We ran DFT-r2SCAN on Y4GaN5 (P21/c) and found that its volumetric mass density is 5.74 g/cm³, its formation energy ΔEcp relative to the most competing phases is 101 meV/atom and its crystal binding energy relative to isolated atoms is 5.92 eV per atom.